Computed values

Q: What does DFT-r2SCAN give for Mg4CuGa [I422, tetragonal]?
A: The formation energy is -0.1 eV per atom.